DFT results

formula & space group & functional & result \\
\hline
K2Cu2ZnO4 & I4/mmm & r2SCAN meta-GGA & volume 16.5 Å³ per atom \\
Si2BON3 & R32 & diffusion Monte Carlo on cohesion (with LDA's fixed nodes, against r²SCAN) & correction by diffusion Monte Carlo to the cohesive energy 0.06 eV per atom \\